We ran HSE on Li$_{2}$MgPb in Fm$\bar{3}$m (structure optimized with r2SCAN) and found that its resistivity–mean free path product, constant-λ approximation is 19.3 ×10⁻¹⁶ Ω m².
When Si-terminated fluorite CoSi2(111) with one adsorbed H atom per cell (cut with its top layer 0.77 Å above the next (Co) layer, 147 Å² surface cell) is calculated with LAK + Boltzmann transport (remark: the same calculation in r2SCAN missed its lab check on pure metals), the drift-momentum loss fraction 1 − p on electron scattering (specular = 0) is 0.350, the resistivity size-effect coefficient per surface, Δρ × t, thick-film limit is 6.66 μΩ cm nm, the diffuse scattering cross section per defect is 7.6 Å² and the Δ(ρt) relative to the clean surface, per defect per nm² is 1.45 μΩ cm nm.
We ran GGA-PBEsol on interstitial Pt in Pt2Si in I4/mmm (remark: not checked against measurements) and found that its effective E$_{f}$ of the defect in stoichiometric material at 300 °C is 2.48 eV.
We ran B2GP-PLYP-D3(BJ)//ωB97X-D3(BJ) on the Cl-loss channel forming Ge(NH$_{2}$)⁻ in DEA to gaseous GeCl(NH$_{2}$) (remark: not checked against measurements) and found that its thermodynamic threshold (T = 0 K) is 3.99 eV.
We ran transition-state theory on HSE06-D3(BJ)//r²SCAN+rVV10 on the ligand transfer O* + SO2Cl2 → O-SO2Cl* + Cl*, which hands Cl to a top Ga atom (originally bonded to 3 O) on clean (010)-oriented β-Ga$_{2}$O$_{3}$ slab (in-plane supercell area: 1.37 nm2) (remark: not checked against measurements; the surface is metastable, as it has a lower form) and found that its log10 of the reaction rate per free site (s⁻¹) from the gas at 1 Torr and 350 °C is 4.1, its common logarithm of the elementary-step rate constant in s⁻¹ at 150 °C, referenced to the adsorbed state is 6.3, its common logarithm of the elementary-step rate constant in s⁻¹ at 250 °C, referenced to the adsorbed state is 7.4 and its common logarithm of the elementary-step rate constant in s⁻¹ at 350 °C, referenced to the adsorbed state is 8.1.
When the dissociation of adsorbed CH$_{2}$CHC to adsorbed CHCHC and H on Sc/Si-terminated ScSi(010) (unit cell with c < a < b) is calculated with RPBE//rev-vdW-DF2 (remark: not checked against measurements), the reaction energy relative to isolated adsorbed species, without coadsorbate interactions is -0.17 eV.
We ran RPBE//rev-vdW-DF2 on the reaction CH2C(CH2)CH2O* → tmm* + O* on Ru(10-15) (tmm: trimethylenemethane) (remark: not checked against measurements) and found that its reaction energy relative to isolated adsorbed species, without coadsorbate interactions is -1.12 eV.
We ran r²SCAN on Cd substituting for Ga at an IDB*-type inversion domain boundary on (10$\bar{1}$0) in GaN in P6$_{3}$mc (charge state -1) and found that its cadmium Bader net charge at the nearest site to the fault plane is 1.00 e, its shortest interatomic distance from Cd at the site adjacent to the fault plane (closest site) is 2.144 Å, its QTAIM charge of Cd at a site remote from the fault is 1.00 e and its distance between Cd and its closest neighboring atom, far from the fault is 2.175 Å.
We ran r²SCAN+rVV10 on C$_{2}$H$_{2}$ adsorbed on the hydroxylated monoclinic ZrO$_{2}$ ($\bar{1}$11) surface (4.5 bridging OH/nm²) (undissociated, 0.75 molecules/nm²) (remark: a bond of the surface opens) and found that its vacuum energy level shift on adsorption is 0.00 eV.
When the (10-10) surface of Pd2Si in P-62m (outer planes as cut: Pd/Si/Pd/Pd2Si at depths of 0.0/0.3/0.7/2.2 Å) is calculated with rev-vdW-DF2 (remark: not checked against measurements), the surface energy γ is 1.7 J m-2.
When the reaction 2 Co(acac)3(g) + 9 Al(N(CH3)2)3(g) → Co2Al9(s) + 6 CH3CHCH2(g) + 15 CH3NCH2(g) + 6 C2H4(g) + 12 HCN(g) + 12 CO(g) + 57/2 H2(g) (acac: acetylacetonate) is calculated with optB88-vdW//rev-vdW-DF2 (remark: this method missed its lab check, putting depositions too far uphill), the E$_{elec}$(products) − E$_{elec}$(reactants) is 69.03 eV, the Gibbs reaction energy at 200 °C, all gases at 1 bar each is 10.57 eV, the Gibbs reaction energy at 300 °C, all gases at 1 bar each is 0.39 eV and the Gibbs reaction energy at 400 °C, all gases at 1 bar each is -9.80 eV.
When a surface Ru atom (bonded to 6 Al and 4 Ru, and to N of the adsorbate; 0.1 Å above the adsorbate-free surface's top heavy atom; one of 2 alike) beside intact adsorbed N2H4 on bare, unpassivated (110) RuAl (θ = 1.00 nm⁻²) is calculated with RPBE ΔSCF on r²SCAN+rVV10 geometries (remark: its lab check passed, but had no case like this; its calibration, in a metal, may not carry over), the Ru 3d5/2 core-level binding energy relative to E$_{F}$ (calibrated against one experimental peak) is 278.90 eV.
When NH$_{2}$* → NH* + H* on Co(0001) is calculated with rev-vdW-DF2, the r(N···H) of the scissile bond in the transition structure is 1.35 Å, the magnitude of the imaginary vibrational wavenumber at the saddle point, slab kept rigid is 1022 cm⁻¹, the Q$_{ads}$^TS (Bader, net) is -0.62 e and the ΔZPE‡ (forward) is -0.20 eV.
When the H-N pair (H$_\text{i}$–N$_\text{As}$) in zincblende GaAs (charge +1, C3v symmetry, local vibrational mode: the highest of 4, mainly a stretch of N-H) is calculated with RPBE at r²SCAN's lattice, the harmonic vibrational frequency (64-site supercell, single k-point) is 3286 cm⁻¹.
We ran optB88-vdW//rev-vdW-DF2 on NH$_{3}$* → NH$_{2}$* + H* on Mo(110) precovered with 8.9 Cl/nm² (periodic surface cell of 1.12 square nanometres) (remark: the same calculation in rev-vdW-DF2 missed its lab check on clean surfaces' barriers; the layer rearranges into a higher form than its reference, and a lower one may exist; the barrier may be too high, as the path starts above the reactants' lowest state) and found that its forward activation barrier from the adsorbed reactant is 1.37 eV and its reverse activation barrier from the separately adsorbed products is 1.25 eV.
We ran ωB97X-D3(BJ) on the reactant adduct in the vapor-phase protolysis step SiH$_{2}$Cl$_{2}$ + N$_{2}$H$_{4}$ → SiH$_{2}$ClNHNH$_{2}$ + HCl (S = 0) and found that its scissile Si–Cl bond distance is 2.08 Å, its Mayer bond order (MBO) of the Si–Cl bond cleaved during the reaction is 1.05, its scissile H–N bond distance is 1.02 Å, its Mayer bond order (MBO) of the H–N bond cleaved during the reaction is 0.99, its d(Si–N) for the bond formed by the reaction is 2.28 Å and its Si–N Mayer BO (bond made in the reaction) is 0.37.
When an S atom (bonded to 2 Si of the surface) of adsorbed atomic S on OH- and H-passivated Si(100)-2×1 (one of each per dimer, OH lining one side of the row and H the other) (θ = 0.85 nm⁻²) is calculated with HSE06 ΔSCF on r²SCAN+rVV10 geometries (remark: its lab check passed, but had no case like this; a bond of the surface opens), the S 2p3/2 core-electron binding energy (CEBE) from the adsorbate-free substrate's vacuum level on a scale anchored to one measured line is 166.26 eV.
When As-site F (F$_\text{As}$) in In$_{3}$AlAs$_{4}$ in P$\bar{4}$3m (ordered alloy, chemical potentials referenced to the elemental phases) is calculated with rev-vdW-DF2 with HSE06 band edges (remark: not checked against measurements), the formation energy for E$_{F}$ in the middle of the band gap is -2.53 eV and the q minimizing the formation energy E$_{f}$(q) at E$_{F}$ = E$_{g}$/2 above the VBM is 0.00 e.
When Si-site P (P$_\text{Si}$) in β-Si$_{3}$N$_{4}$ (charge state -1) is calculated with r²SCAN (remark: such values missed their lab check), the average initial-state N 1s core-level shift (CLS, binding-energy scale) from pristine bulk for 2 atoms in the shell 1.6 Å from the defect center, lower in value of the shell's 2 environments is -0.21 eV, the N 1s BE(defective) − BE(pristine), initial state only, single atom, higher-valued of 2 kinds of site at 1.6 Å from the defect centre is -0.14 eV, the ΔE$_{B}$(N 1s) w.r.t. perfect bulk (initial-state approx., 1 atom, 2.5 Å from defect center) is -2.92 eV, the average initial-state Si 2p core-level shift (CLS, binding-energy scale) from pristine bulk for 4 atoms in the shell 2.9 Å from the defect center, lower in value of the shell's 2 environments is -0.39 eV, the initial-state ΔE$_{B}$(Si 2p) w.r.t. perfect crystal (avg. of 2 atoms at r = 2.9 Å from defect center, higher-valued of 2 site types at this r) is -0.29 eV and the ΔE$_{B}$(N 1s) w.r.t. perfect bulk (initial-state approx., 1 atom, 3.0 Å from defect center) is -0.34 eV.
We ran LAK on NiSi$_{2}$P$_{3}$ in Imm2 (at the r2SCAN equilibrium geometry, lattice constants ordered a < c < b) and found that its average carrier speed at the Fermi level is 4.75 ×10⁵ m/s.
When Hf-site Y (Y$_\text{Hf}$) in monoclinic HfO$_{2}$ (spin state with total moment 2 μB for defect charge +1 and 1 μB for defect charge 0) is calculated with HISS (remark: the same atoms are lower as another defect; from an extrapolated curve; such values missed their lab check), the structural relaxation energy of the q = +1 state from the atomic positions of the q = 0 state is 1.35 eV and the Huang–Rhys factor S for relaxation in charge state +1 from the geometry of charge state 0 is 44.
When the reaction SiBr3I* → SiBr3* + I* on Si-terminated Mo3Si(110) is calculated with r²SCAN+rVV10//rev-vdW-DF2 (remark: the same calculation in rev-vdW-DF2 missed its lab check; DFT didn't follow the whole path), the forward activation barrier from the adsorbed reactant is 0.09 eV and the apparent activation barrier, referenced to the gas-phase reactant is -0.79 eV.
When *AlH(CH$_{3}$)I → *Al(CH$_{3}$)I + *H on Al$_{3}$Ti(110) (Al-terminated) is calculated with harmonic transition-state theory on r²SCAN+rVV10//rev-vdW-DF2 (remark: the same calculation in rev-vdW-DF2 missed its lab check on barriers), the log10 of the rate constant of the forward reaction in s⁻¹ at 200 °C is 9.4, the log10 of the rate constant of the forward reaction in s⁻¹ at 300 °C is 10.1, the log10 of the rate constant of the forward reaction in s⁻¹ at 400 °C is 10.6, the log10 of the backward rate constant in site⁻¹ s⁻¹ at 300 °C and unit coverages is 10.1 and the log10 of the reactive sticking coefficient at 300 °C is 0.0.
We ran harmonic transition-state theory on RPBE//rev-vdW-DF2 on the reaction Me-amd* → CH3NC(CH3)NCH2* + H* on Al/Sc-terminated Al3Sc(111) (Me-amd: N,N'-dimethylacetamidinate) and found that its log10 of the rate constant of the forward reaction in s⁻¹ at 200 °C is 2.0, its log10 of the rate constant of the forward reaction in s⁻¹ at 300 °C is 3.9, its log10 of the rate constant of the forward reaction in s⁻¹ at 400 °C is 5.2 and its log10 of the backward rate constant in site⁻¹ s⁻¹ at 300 °C and unit coverages is 0.1.